Computed values

Formula	Case	Method	Remark	Result
an O vacancy near the interface of amorphous HfO2 on amorphous Al2O3	0.5 Å into the amorphous Al2O3 from interface 2, at a site bonded to 2 Al + 1 Hf	HSE06	one site in one model; a nearby site is lower; a lower state of another sort isn't counted; not converged with the cell's size; a lower structure may be missing; this method missed its lab check	defect level (+2/0) above EV of a-HfO2 2.93 eV; (+2/0) charge transition level below the CBM of amorphous HfO2 2.62 eV; defect level (+2/0) above EV of a-Al2O3 2.70 eV; (+2/0) charge transition level below the CBM of amorphous Al2O3 2.73 eV
V_O with added H near the a-HfO2/a-SiO2 interface	0.3 Å deep in a-HfO2, measured from interface 1	HISS	one site in one model; the passivant doesn't stay bonded at the defect; includes a wider rearrangement of the stack; the same calculation in HSE06 missed its lab check	defect level (+3/+1) above EV of a-HfO2 2.99 eV
interstitial O atom in the vicinity of the a-HfO2/a-InGaZn4O7 interface	distance to interface 1 = 1.2 Å, in a-HfO2, CN(O) = 2 at q = +2, CN(Hf) = 2 and CN(Zn) = 1 at q = -2	HSE06	one site in one model; a metastable level; the glass itself may hold the carrier; the defect moves or rebonds away from this site; this method missed its lab check	defect level (0/-1) above EV of a-HfO2 1.93 eV; (0/-1) charge transition level below the CBM of amorphous HfO2 3.62 eV